{"compound": "AgCuAl2S4(105) surface", "space_group": "I-42m, No. 121", "method": "r²SCAN", "specific surface energy [J m-2]": 0.58}
{"compound": "ZnGa4As4S(11-23) surface", "space_group": "R3m, No. 160", "method": "r2SCAN+rVV10", "remark": "may be polar", "specific surface energy [J m-2]": 0.98}
{"compound": "Pd21Ge8", "space_group": "I41/a", "system": "(100) surface", "method": "r2SCAN+rVV10", "specific surface energy [J m-2]": 1.76}
{"compound": "CuPdF4(20-1) surface", "space_group": "C2/m, No. 12", "method": "r²SCAN", "remark": "perhaps lowered by a distortion", "specific surface energy [J m-2]": 0.93}
{"compound": "Pb2Te3O8(100) surface", "space_group": "Cmcm, No. 63", "method": "r²SCAN", "specific surface energy [J m-2]": 0.16}
{"compound": "Sc3Pd2In3(11-20) surface", "space_group": "P-62m, No. 189", "method": "r²SCAN", "specific surface energy [J m-2]": 1.30}
{"compound": "CaMg2F6(2-1-12) surface", "space_group": "P-31m, No. 162", "method": "r²SCAN", "specific surface energy [J m-2]": 0.77}
{"compound": "ilmenite-type CuVO3", "space_group": "R-3", "system": "(0001) surface", "method": "r2SCAN+U", "specific surface energy [J m-2]": 0.50}
{"compound": "Zr2Ge(321) surface", "space_group": "I4/mcm, No. 140", "method": "PBEsol", "specific surface energy [J m-2]": 2.18}
{"compound": "Ge2Te3(0001) surface", "space_group": "P-3m1, No. 164", "method": "r2SCAN+rVV10", "specific surface energy [J m-2]": 0.19}
{"compound": "Ga2GeTe(112) surface", "space_group": "P-4m2, No. 115", "method": "r2SCAN+rVV10", "specific surface energy [J m-2]": 0.72}
{"compound": "C-type AlP3O9(021) surface", "method": "r²SCAN", "remark": "may be polar", "specific surface energy [J m-2]": 1.20}
{"compound": "Zr2CuSi2", "space_group": "C2/m", "system": "(311) surface", "method": "r²SCAN", "specific surface energy [J m-2]": 1.97}
{"compound": "Hg2Cd2ZnTe5(100) surface", "space_group": "C2, No. 5", "method": "r2SCAN+rVV10", "specific surface energy [J m-2]": 0.32}
{"compound": "ScMg3Rh4(0001) surface", "space_group": "R-3m, No. 166", "method": "r²SCAN", "specific surface energy [J m-2]": 2.00}
{"compound": "Zr5In3C", "space_group": "P63/mcm", "system": "(21-30) surface", "method": "r²SCAN", "specific surface energy [J m-2]": 1.57}
{"compound": "PtAg8(301) surface", "space_group": "I4/mmm, No. 139", "method": "r²SCAN", "specific surface energy [J m-2]": 1.01}
{"compound": "CaAgPO4(111) surface", "space_group": "Cmcm, No. 63", "method": "r²SCAN", "specific surface energy [J m-2]": 0.71}
{"compound": "Ag6ZnIn2(301) surface", "space_group": "P42/mnm, No. 136", "method": "r²SCAN", "specific surface energy [J m-2]": 0.74}
{"compound": "V(100) surface", "space_group": "Im-3m, No. 229", "method": "r²SCAN", "specific surface energy [J m-2]": 2.60, "experiment": "V (bcc, Im-3m): mean surface energy 2.5 J/m²"}
{"compound": "Ti2NbBi(211) surface", "space_group": "P42/mmc, No. 131", "method": "r²SCAN", "specific surface energy [J m-2]": 1.39}
{"compound": "8H-SiC(10-10) surface", "method": "r²SCAN", "specific surface energy [J m-2]": 3.79, "experiment": "SiC (phase not stated): mean surface energy 2.8 J/m² (ceramic)"}
{"compound": "ScHf2Ga3(111) surface", "space_group": "Amm2, No. 38", "method": "r²SCAN", "specific surface energy [J m-2]": 1.62}
{"compound": "SrGa2Sb2O7", "space_group": "R32", "system": "(10-14) surface", "method": "r²SCAN", "specific surface energy [J m-2]": 0.80}